Calculated properties

Within r2SCAN-D4//ωB97X-D3(BJ), the reaction IrH(CO)(g) + e⁻ → IrH⁻(g) + CO(g) (remark: not checked against measurements) is found to have a thermochemical threshold energy at 0 K of 1.51 eV.

One impact of a neutral 14.3 eV Xe atom on bare Pt(111) (incident at 45° from the normal, on a line that passes 0.94 Å from Pt at the top and 1.90 Å from Pt at the top, slab at 0 K, depths below the host's highest atom, negative above it) was studied in r2SCAN molecular dynamics (remark: one trajectory, not a mean), where its kinetic energy of the slab (at 1.3 fs) equals 0.00 eV, its kinetic energy of the slab (at 16.5 fs) equals 0.00 eV, its kinetic energy of the slab (at 30.6 fs) equals 0.00 eV, its kinetic energy of the slab (at 44.7 fs) equals 0.00 eV, its kinetic energy of the slab (at 59 fs) equals 0.01 eV and its kinetic energy of the slab (at 74 fs) equals 0.24 eV.

Within non-spin-polarized r2SCAN+rVV10//rev-vdW-DF2 in VASP, CHOH* → COH* + H* on the (110) surface of IrAl (remark: the same calculation in rev-vdW-DF2 missed its lab check; these minima needn't be the lowest) is found to have a forward barrier from the local minimum just before the transition state of 0.943 eV and a reverse barrier from the local minimum just after the transition state of 0.938 eV.

defect-pyrochlore-type CdZrO₃ (stress-free, space group Fd-3m) was studied in HSE06 on r2SCAN+rVV10 geometries (remark: not checked against measurements; the defect-pyrochlore cell is probably only metastable; the defect-pyrochlore cell's phonons weren't tested), where its calculated band gap equals 0.73 eV.

An O atom (in Cl3OW; bonded to W, and to Al of the surface) of reacted WOCl4 (split into Cl3OW (on Al and Ru) and Cl (on Al and Ru)) on clean RuAl(110) slab (θ = 1.00 nm⁻²) was studied in r2SCAN ΔSCF on r2SCAN+rVV10 geometries (remark: not checked against measurements; other products may be lower), where its core-level O 1s binding-energy shift (relative to O bonded to W in gaseous WOCl4, after adding the adsorbate-free surface's work function) equals -3.84 eV, its initial-state part of the O 1s shift (relative to O bonded to W in gaseous WOCl4, after adding the adsorbate-free surface's work function) equals -1.30 eV and its final-state (screening) part of the O 1s shift (relative to O bonded to W in gaseous WOCl4, after adding the adsorbate-free surface's work function) equals -2.54 eV.

Within PBE0-D3(BJ)//ωB97X-D3(BJ), the gas-phase dissociative electron attachment e⁻ + SiCpMe2 → SiMe2 + Cp⁻ (remark: not checked against measurements) is found to have a thermochemical threshold energy at 0 K of 0.43 eV.

Within LAK on r2SCAN geometries, an H atom (neighbours In at 1.84 Å (which has 6 O), In at 1.87 Å (5 O); nearest O at 2.73 and 2.74 Å) at an O vacancy holding one H (charge -1; as H on metal; the missing O was bonded to 2 In and 1 Ga; nearest metals In at 1.9 Å, In at 2.1 Å, Ga at 2.9 Å, In at 3.1 Å and Ga at 3.2 Å) in amorphous 4:2:3 indium-gallium-zinc oxide (remark: such values missed their lab check, which had only other elements; a learned potential made the glass; it may ionize in a larger cell; metals trap two of the electrons, and in HSE06 such forms are almost never as stable as charge +1; includes a lasting rearrangement of the glass) is found to have a quadrupole coupling C_Q of ²H of 0.070 MHz and a field-gradient asymmetry η of 0.19.

Within PBEsol on HSE06 geometries, an O vacancy with added F (charge -1; 1.1 Å into the amorphous Al2O3 from the interface; nearest its centre are F at 0.0 Å, Al at 1.7 Å and Al at 1.8 Å) in a stack of amorphous SiO₂ capped with amorphous Al₂O₃ (remark: atoms' shifts narrowly missed their lab check; one small model of the interface; atoms move off their sites) is found to have an initial-state O 1s binding-energy shift caused by the defect (one atom 2.7 Å from the defect's centre) of -0.54 eV, an initial-state O 1s binding-energy shift caused by the defect (one atom 2.8 Å from the defect's centre) of -0.62 eV, an initial-state O 1s binding-energy shift caused by the defect (one atom 2.9 Å from the defect's centre) of -0.48 eV, an initial-state O 1s binding-energy shift caused by the defect (one atom 3.0 Å from the defect's centre) of -0.44 eV, an initial-state Si 2p binding-energy shift caused by the defect (one atom 3.0 Å from the defect's centre) of -1.28 eV and an initial-state O 1s binding-energy shift caused by the defect (one atom 3.2 Å from the defect's centre) of -0.52 eV.

Within PBEsol (partly with r2SCAN force constants) + T-matrix and Boltzmann transport, a Cu-on-B substitution in B1 N1 in F4̄3m (charge state -2, free-carrier scattering neglected) (remark: the same calculation in r2SCAN missed its lab check on dopants that give free carriers; the defect's scattering is probably a little low; from a small supercell, whose images affect the defect strongly) is found to have a lattice thermal conductivity at 300 K (1e17 defects/cm³) of 864 W/(m K), a lattice thermal conductivity at 300 K (1e18 defects/cm³) of 833 W/(m K), a lattice thermal conductivity at 300 K (1e19 defects/cm³) of 690 W/(m K), a lattice thermal conductivity at 300 K (1e20 defects/cm³) of 342 W/(m K) and a lattice thermal conductivity at 300 K (1e21 defects/cm³) of 103 W/(m K).

Within r2SCAN+rVV10//rev-vdW-DF2, Si₃H₈ adsorbed on the Si-terminated C54 TiSi₂(111) surface (remark: the same calculation in rev-vdW-DF2 missed its lab check; some starts fell apart, so it may be short-lived) is found to have an adsorption energy (negative if bound) of -0.82 eV and a formation energy (against SiH4(g) and H2(g)) of -0.64 eV.

gaseous Se(NH2)(OiPr) (name: amido(isopropoxo)selenium) was studied in B2GP-PLYP-D3(BJ)//ωB97X-D3(BJ) (remark: not checked against measurements), where its vertical ionization energy equals 8.55 eV, its adiabatic electron affinity equals 0.35 eV and its anion vertical detachment energy equals 2.05 eV.

monolayer BN on a polar monolayer of α-In2Se3-type Al2Se3 (√7×√7 on √3×√3 cells, rotated by 11°, the polar layer strained to fit, the polar layer's dipole away from BN, which lies on its sixfold side) was studied in optB86b-vdW (remark: not checked against measurements), where its valence band offset (BN's edge minus the polar layer's) equals 0.594 eV and its valence band edge of BN relative to the vacuum below the polar layer equals -4.447 eV.